Within HSE06 on r2SCAN geometries, an O atom (bonded to 3 In and 1 Ga; 3.36 Å from the defect) at an O vacancy (charge 0; the missing O was bonded to 3 In and 1 Zn; nearest metals Zn at 1.8 Å, In at 1.9 Å, In at 2.1 Å, In at 2.2 Å and In at 3.6 Å) in amorphous 2:1:1 indium-gallium-zinc oxide (remark: such values missed their lab check; a learned potential made the glass; includes a lasting rearrangement of the glass) is found to have a quadrupole coupling C_Q of ¹⁷O of -2.89 MHz.

An O atom (bonded to 2 Ga and 1 Zn; 3.70 Å from the defect) at interstitial H (charge -1; as H on metal; nearest metals Ga at 1.8 Å, Zn at 1.8 Å, Zn at 2.0 Å, Ga at 2.7 Å and In at 3.5 Å) in amorphous InGaZnO4 (cooled at 270 K/ps) was studied in LAK on r2SCAN geometries (remark: such values missed their lab check; a learned potential made the glass; usually not the lowest form at this charge), where its quadrupole coupling C_Q of ¹⁷O equals 5.09 MHz.

An O atom (of a hydroxyl; neighbours Zn at 1.97 Å (which has 4 O), Zn at 2.07 Å (4 O), Zn at 2.15 Å (4 O); H at 1.006 Å; 1.01 Å from the defect) at interstitial H (charge +1; as a hydroxyl; nearest metals Zn at 2.4 Å, Zn at 2.5 Å, Zn at 2.6 Å, In at 2.7 Å and Zn at 2.8 Å) in a-In-Zn-O (cation ratio In:Zn = 1:3) was studied in r²SCAN (remark: such values missed their lab check; a learned potential made the glass; includes a lasting rearrangement of the glass), where its quadrupole coupling C_Q of ¹⁷O equals -4.21 MHz and its field-gradient asymmetry η equals 0.38.

Within LAK on r2SCAN geometries, an O atom (bonded to 1 In, 1 Ga and 2 Zn; 3.83 Å from the defect) at interstitial H (charge +1; as a hydroxyl; nearest metals Ga at 2.3 Å, Zn at 2.4 Å, Ga at 2.7 Å, Zn at 2.9 Å and Ga at 3.6 Å) in amorphous 1:1:2 indium-gallium-zinc oxide (remark: such values missed their lab check; a learned potential made the glass; the sign means little, as η is near 1) is found to have a quadrupole coupling C_Q of ¹⁷O of -1.66 MHz.